First-principles data

hafnium pentatelluride (HfTe<sub>5</sub>) [No. 63], -1.5% [100] uniaxial strain by r²SCAN+D3(BJ) → longest center-to-vertex distance in the Hf coordination polyhedron 2.960 Å, average Poisson strain 0.414 %
HfZr2Pd4As4 [Pm], +0.75% uniaxial strain along [001] by DFT (r2SCAN) → longest center-to-vertex distance in the Hf coordination polyhedron 3.211 Å, average Poisson strain -0.253 %
ordered Hf<sub>0.5</sub>Zr<sub>0.5</sub>Si<sub>2</sub>C<sub>3</sub> [No. 8], biaxial ε<sub>∥</sub> = -1%, (001) plane by hybrid DFT (HSE06) → longest center-to-vertex distance in the Hf coordination polyhedron 2.184 Å, lattice strain perpendicular to the (001) planes 1.122 %
HfRh5 [Cmmm], +3% biaxial strain in the (100) plane by DFT (r2SCAN) → longest center-to-vertex distance in the Hf coordination polyhedron 2.887 Å, lattice strain perpendicular to the (100) planes -3.081 %
MgHfTiO<sub>5</sub> [No. 36], biaxial ε<sub>∥</sub> = +1.6%, (001) plane by DFT (r2SCAN) → longest center-to-vertex distance in the Hf coordination polyhedron 2.213 Å, lattice strain perpendicular to the (001) planes -1.045 %
ScAgHfS<sub>4</sub> [No. 74] by hybrid DFT (HSE06) → longest center-to-vertex distance in the Hf coordination polyhedron 2.556 Å
C49 hafnium digermanide, -3% [100] uniaxial strain by DFT (r2SCAN) → longest center-to-vertex distance in the Hf coordination polyhedron 3.106 Å, average Poisson strain 0.884 %
HfZr<sub>2</sub>Ni<sub>4</sub>Ge<sub>4</sub> [No. 71], -0.5% [100] uniaxial strain by DFT (r2SCAN) → longest center-to-vertex distance in the Hf coordination polyhedron 2.751 Å, average Poisson strain 0.142 %
Hf<sub>2</sub>NbAl [No. 63] by DFT (r2SCAN) → longest center-to-vertex distance in the Hf coordination polyhedron 3.302 Å
Ru2Hf2C3 [C2/m], +0.75% uniaxial strain along [001] by DFT (r2SCAN) → longest center-to-vertex distance in the Hf coordination polyhedron 2.310 Å, average Poisson strain -0.205 %
Hf<sub>2</sub>Ga<sub>3</sub> [No. 63], -0.75% [010] uniaxial strain by DFT (PBEsol) → longest center-to-vertex distance in the Hf coordination polyhedron 3.079 Å, average Poisson strain 0.241 %
Sr<sub>3</sub>Ca<sub>3</sub>HfO<sub>8</sub> [No. 12], -1% [001] uniaxial strain by hybrid DFT (HSE06) → longest center-to-vertex distance in the Hf coordination polyhedron 2.119 Å, average Poisson strain 0.228 %